Q: What does GGA-PBEsol give for cubic BAs [F-43m] (+2.4% biaxial strain in the (001) plane)?
A: The polycrystalline Poisson's ratio ν (Hill average) is 0.127, the longitudinal acoustic velocity (polycrystalline average) is 7.491 km/s, the v_t (polycrystal) is 4.896 km/s and the elastic Debye temperature θ_D is 660.7 K.
When unstrained BAs (cubic, F-43m) is measured, the Poisson's ratio is 0.22. When unstrained BAs (zincblende, F-43m) is measured, the Debye temperature is 800 K.

Task: estimate the r²SCAN result for hexagonal SnAgAu₂ [P6̄m2, #187].
Answer: ΔH_f 0.0 eV atom⁻¹

Task: estimate the GGA-PBEsol result for monoclinic ordered W₀.₂₅Mo₀.₇₅ [P2/m, #10].
Answer: ρ(300 K) 5 μΩ-cm

Task: estimate the GGA-PBEsol result for zinc-blende boron monophosphide (uniaxial strain ε = +1.5% along [111]).
Answer: longitudinal acoustic velocity (polycrystalline average) 11.26 km/s, v_t (polycrystal) 7.364 km/s and elastic Debye temperature θ_D 1059 K
In experiments on unstrained BP (F-43m), the Debye temperature is 985 K.

Q: What does GGA-PBEsol give for B3 beryllium selenide (uniaxial strain ε = +1.2% along [110])?
A: The calculated density is 4.302 g/cc, the average nearest-neighbor distance is 2.221 Å, the min. Se–1NN distance is 2.221 Å, the longest Se–neighbour distance in the first coordination sphere is 2.231 Å and the avg. transverse strain ε_T is -0.258 %.
Experiment gives unstrained BeSe (sphalerite, F-43m) a density of 4.315 g/cm³.

Task: estimate the GGA-PBEsol result for La4PTe3 [Pm-3m].
Answer: bulk elastic modulus 66 GPa

Task: estimate the GGA-PBEsol result for L12 Ir₃Zr.
Answer: bulk elastic modulus 298 GPa

Q: What does Stillinger-Weber (force field) give for rhombohedral ordered CdS₀.₅Te₀.₅ [R3m, #160]?
A: The atomic volume is 29 Å^3/atom.